Calculated properties

Sc$_{2}$Ni$_{3}$Si$_{4}$ (scandium nickel silicide) (Cmce) | r²SCAN | net magnetic moment μ 0.00 Bohr magnetons per atom
BaGdAgTe$_{3}$ (barium gadolinium silver telluride) (Cmcm) | r²SCAN+rVV10 (remark: the magnetic order is undecided) | highest magnetic moment on any atom 7.02 μB | magnetic polarization J 0.00 T | energy of the lowest non-ferromagnetic order relative to the ferromagnetic state 0.0 meV per magnetic atom
η-carbide-type Ti$_{3}$Cu$_{3}$O, (111) surface plane | r²SCAN | adsorption energy of the undissociated H$_{2}$ molecule with the r²SCAN meta-GGA -0.38 eV
Ca$_{2}$CuSi$_{3}$ (calcium copper silicide) (Fmmm) | r²SCAN | average volume per atom 20.2 Å^3/atom